Simulation summary

* magnesium tin nitride (MgSnN2) (No. 166): DFT-r2SCAN (remark: doubtful) ΔHf -0.44 eV per atom
* Sc4Ir2Tl (No. 166): N12 ΔHf -0.54 eV per atom